Calculated properties

ordered TiSe1.5Te0.5 [No. 187] | r2SCAN meta-GGA | electronic DOS in a window of about ±0.4 eV centered on the Fermi energy: 0.569 states/eV per atom